formula	space group	case	method	remark	result
α-quartz SiO2	P3221, trigonal	Ge–vacancy defect pair (GeSi–VO), total magnetic moment 1 μB for q = +1 and 0 μB for q = 0, metastable configuration at q = 0	HISS	one charge is never the lowest (negative U); such values missed their lab check	vertical optical emission energy, conduction band to defect, charge +1 before capture 3.09 eV; optical ionization energy (vertical) for electron detrapping from charge 0 6.28 eV; vertical luminescence energy for valence-band hole capture, initial defect charge 0 2.70 eV; vertical optical transition energy for hole ionization at q = +1 5.89 eV
GaAlSb2	P-4m2	F on Sb's site, an ordered alloy	DD-RSH-CAM	spin-orbit coupling matters here, and is left out; a charge may not be stable	(+2/0) level relative to the valence band maximum 0.24 eV; (+2/0) level's depth below the conduction band minimum 0.92 eV
amorphous multicomponent oxide with In, Ga and Zn cations in a mole ratio of 4:1:1	-	Ga atom (bonded to 5 O; 3.24 Å from the defect) at an O vacancy (charge 0; the missing O was bonded to 3 In and 1 Zn; nearest metals In at 1.9 Å, In at 2.2 Å, Zn at 2.5 Å, In at 2.6 Å and Ga at 3.2 Å)	r²SCAN	not checked against measurements; a learned potential made the glass; with the core hole its sign may differ	Ga 1s binding energy shift in the initial-state approximation, relative to the Ga mean in the pristine film -0.30 eV; initial-state Ga 1s core-level binding energy shift relative to the same atom in the defect-free structure -0.02 eV
adsorbed CH3OH on Ru(0001) with preadsorbed PF3 at 2.9 per nm²	-	in-plane cell area 1.02 nm²	rev-vdW-DF2	-	net Bader charge of the adsorbate 0.07 e; adsorbate-induced work function change -0.54 eV; highest unscaled harmonic adsorbate frequency ω_max 3571 cm-1